Simulation summary

Formula, System, Method, Remark, Result
"substrate-free HfO2 film with a thickness of 8 cation layers, cut parallel to the (011) plane of the polar Pca21 crystal", "c as polar axis, F⁻ bound to the positive polar surface and F on O sites of the negative one, areal density 2 per 37 Å² each", r2SCAN+rVV10, not checked against measurements; it may have no barrier to the lower form; only metastable, mean bond length of O bound to 3 cations (at the polarization's negative face) 2.12 Å; mean Bader charge of O bound to 3 cations (at the polarization's negative face) -1.29 e
"substrate-free ZrO2 film with a thickness of 5 cation layers, cut parallel to the (111) plane of the polar Pca21 crystal", "polar axis [001], coverage of 4 H2O per 46 Å² on each face, with 1 H⁺ per 46 Å² shifted from the positive face to the negative face", r2SCAN+rVV10, not checked against measurements, mean bond length of O bound to 3 cations (at the polarization's negative face) 2.13 Å; mean Bader charge of O bound to 3 cations (at the polarization's negative face) -1.32 e; mean bond length of O bound to 4 cations (at the polarization's negative face) 2.19 Å; mean Bader charge of O bound to 4 cations (at the polarization's negative face) -1.34 e; mean bond length of OH bound to 1 cation (at the polarization's negative face) 2.18 Å; mean Bader charge of OH bound to 1 cation (at the polarization's negative face) -0.69 e
unsupported (-111) nanosheet comprising 5 cationic layers of m-Hf0.5Zr0.5O2 (P21/c), "interleaved Hf and Zr planes, top and bottom surfaces each with 2 H2O adsorbed per 44 Å² cell", r2SCAN+rVV10, not checked against measurements; sensitive to the arrangement of H, mean bond length of O bound to 3 cations (at the face with the higher vacuum level) 2.13 Å; mean Bader charge of O bound to 3 cations (at the face with the higher vacuum level) -1.32 e; mean bond length of O bound to 4 cations (at the face with the higher vacuum level) 2.18 Å; mean Bader charge of O bound to 4 cations (at the face with the higher vacuum level) -1.36 e; mean bond length of OH bound to 1 cation (at the face with the higher vacuum level) 2.09 Å; mean Bader charge of OH bound to 1 cation (at the face with the higher vacuum level) -0.69 e